DFT results

Q: What does r²SCAN give for an H atom (neighbours Ga at 1.55 Å (which has 3 O); nearest O at 2.71 and 2.74 Å) at an O vacancy holding one H (charge -1; as H on metal; the missing O was bonded to 2 Ga and 1 Zn; nearest metals Ga at 1.6 Å, Zn at 1.6 Å, Ga at 1.9 Å, Zn at 3.6 Å and Ga at 3.8 Å) in am-InGaZnO4 (remark: such values missed their lab check, which had only other elements; a learned potential made the glass; metals trap two of the electrons, and in HSE06 such forms are almost never as stable as charge +1; includes a lasting rearrangement of the glass)?
A: The C_Q (e²qQ/h) of ²H is 0.079 MHz and the ηQ is 0.01.